- MoMn5Ir2 (space group Amm2, #38): DFT (PBEsol) distance from Mn to its farthest first-shell neighbor 2.771 Å
- MnZnS2 (space group Cm, #8), -1.5% (010) biaxial strain: DFT (PBEsol) distance from Mn to its farthest first-shell neighbor 2.353 Å, out-of-plane strain ε_⊥ for the (010) orientation 1.454 %
- ScMnCo (space group Amm2), +2% biaxial strain in the (100) plane: DFT (PBE) (remark: doubtful) distance from Mn to its farthest first-shell neighbor 2.548 Å, out-of-plane strain ε_⊥ for the (100) orientation -1.473 %
- Mn2CoO3 (space group Immm, #71), -0.8% (001) biaxial strain: DFT (PBEsol) distance from Mn to its farthest first-shell neighbor 2.128 Å, out-of-plane strain ε_⊥ for the (001) orientation 0.995 %
- MnPtNi2 (space group Pmmm, #47), uniaxial strain ∥ [001]: +0.5%: DFT (PBE) distance from Mn to its farthest first-shell neighbor 2.696 Å, mean ε_trans -0.166 %
- MnFePtNi (space group Pmm2, #25), -0.5% (001) biaxial strain: DFT (PBE) distance from Mn to its farthest first-shell neighbor 2.820 Å, out-of-plane strain ε_⊥ for the (001) orientation 0.432 %
- ZrVMn (space group Imma, #74): DFT (PBE) distance from Mn to its farthest first-shell neighbor 2.531 Å
- Cd2MnSeTe2 (space group Imm2, #44), -3% (001) biaxial strain: DFT (PBEsol) distance from Mn to its farthest first-shell neighbor 2.684 Å, out-of-plane strain ε_⊥ for the (001) orientation 4.381 %
- Cu3Mn (space group Pmmm, #47), -3% (001) biaxial strain: DFT (PBEsol) distance from Mn to its farthest first-shell neighbor 2.629 Å, out-of-plane strain ε_⊥ for the (001) orientation 2.802 %
- MnPtTe2 (space group Pmma, #51): DFT (PBEsol) distance from Mn to its farthest first-shell neighbor 2.758 Å
- MnFe6Pt (space group Cmmm, #65), P = 3 GPa: DFT (PBE) distance from Mn to its farthest first-shell neighbor 2.486 Å, (V − V_0)/V_0 -1.794 %
- MnFeNi2P2 (space group Pmn21), +1% uniaxial strain along [100]: DFT (PBE) distance from Mn to its farthest first-shell neighbor 2.389 Å, mean ε_trans -0.349 %